Simulation summary

Compound, Symmetry, Functional, Result
Ca3Th2ZrN6, C2/m, DFT-r2SCAN, first-neighbor distance r(Zr–N) 2.24 Å; first-neighbor distance r(Th–N) 2.42 Å; first-neighbor distance r(Ca–N) 2.44 Å
Ce3InS6, P21212, DFT-r2SCAN, first-neighbor distance r(In–S) 2.46 Å; first-neighbor distance r(Ce–S) 2.84 Å
K3La2NpS6, C2/m, r²SCAN+rVV10, first-neighbor distance r(Np–S) 2.85 Å; first-neighbor distance r(La–S) 2.90 Å; first-neighbor distance r(K–S) 3.20 Å
CaAuGa, P-6m2, DFT-r2SCAN, first-neighbor distance r(Au–Ga) 2.60 Å; first-neighbor distance r(Ca–Au) 3.20 Å
Nb6AuIn, Pm-3, DFT-r2SCAN, nearest-neighbour spacing d(Nb–Nb) 2.56 Å; first-neighbor distance r(Nb–Au) 2.92 Å; first-neighbor distance r(Nb–In) 2.95 Å
LaNi, Cmcm, DFT-r2SCAN, nearest-neighbour spacing d(Ni–Ni) 2.69 Å; first-neighbor distance r(La–Ni) 2.96 Å
Ca2MnVO6, P21/m, r²SCAN+U, first-neighbor distance r(V–O) 1.84 Å; first-neighbor distance r(Mn–O) 1.90 Å; first-neighbor distance r(Ca–O) 2.32 Å
Ta3AuN, Cmcm, DFT-r2SCAN, first-neighbor distance r(Ta–N) 2.11 Å; first-neighbor distance r(Ta–Au) 2.82 Å
Ra2LaBiO6, R-3, DFT-r2SCAN, first-neighbor distance r(Bi–O) 2.11 Å; first-neighbor distance r(La–O) 2.36 Å; first-neighbor distance r(Ra–O) 2.90 Å
ZrTi3Si4, Pm, DFT-r2SCAN, nearest-neighbour spacing d(Si–Si) 2.40 Å; first-neighbor distance r(Ti–Si) 2.57 Å; first-neighbor distance r(Zr–Si) 2.63 Å
La3TiO4Cl5, Pnma, DFT-r2SCAN, first-neighbor distance r(Ti–O) 1.83 Å; first-neighbor distance r(La–O) 2.27 Å; first-neighbor distance r(La–Cl) 2.98 Å; first-neighbor distance r(O–Cl) 3.09 Å
SrLaSi2, Cmcm, DFT-r2SCAN, nearest-neighbour spacing d(Si–Si) 2.45 Å; first-neighbor distance r(La–Si) 3.17 Å; first-neighbor distance r(Sr–Si) 3.30 Å
BaPbSnBr6, P42nm, r²SCAN+rVV10, first-neighbor distance r(Sn–Br) 2.96 Å; first-neighbor distance r(Pb–Br) 3.01 Å; first-neighbor distance r(Ba–Br) 3.16 Å
La2MgIr2, Immm, DFT-r2SCAN, first-neighbor distance r(Mg–Ir) 2.71 Å; first-neighbor distance r(La–Ir) 3.08 Å
Co3Ir, Imm2, DFT-r2SCAN, nearest-neighbour spacing d(Co–Co) 2.49 Å; first-neighbor distance r(Co–Ir) 2.53 Å
VTeS2, P2/m, r²SCAN+rVV10, first-neighbor distance r(V–S) 2.34 Å; nearest-neighbour spacing d(Te–Te) 2.81 Å
Y2Ir3PtSi4, P-4m2, DFT-r2SCAN, first-neighbor distance r(Ir–Si) 2.34 Å; first-neighbor distance r(Pt–Si) 2.46 Å; first-neighbor distance r(Y–Ir) 3.10 Å
IrSbS, P21/c, DFT-r2SCAN, first-neighbor distance r(Ir–S) 2.43 Å; first-neighbor distance r(Sb–S) 2.54 Å
Ti2Pt9Sb, P4/mmm, DFT-r2SCAN, first-neighbor distance r(Ti–Pt) 2.73 Å; nearest-neighbour spacing d(Pt–Pt) 2.74 Å; first-neighbor distance r(Pt–Sb) 2.80 Å
Cr2Te2Se, R-3m, r²SCAN+rVV10, first-neighbor distance r(Cr–Se) 2.66 Å; first-neighbor distance r(Cr–Te) 2.68 Å
Nb5Mo4Pt, P4/mmm, DFT-r2SCAN, first-neighbor distance r(Nb–Mo) 2.74 Å; first-neighbor distance r(Nb–Pt) 2.82 Å
Zr10AuBi6, P-31m, DFT-r2SCAN, first-neighbor distance r(Zr–Au) 2.79 Å; nearest-neighbour spacing d(Zr–Zr) 2.97 Å; first-neighbor distance r(Zr–Bi) 2.99 Å
Ca3NBr3, P21/m, r²SCAN+rVV10, first-neighbor distance r(Ca–N) 2.44 Å; first-neighbor distance r(Ca–Br) 2.83 Å
Sr12Ga6Sn, Im-3, DFT-r2SCAN, nearest-neighbour spacing d(Ga–Ga) 2.51 Å; first-neighbor distance r(Sr–Ga) 3.20 Å; first-neighbor distance r(Sr–Sn) 3.91 Å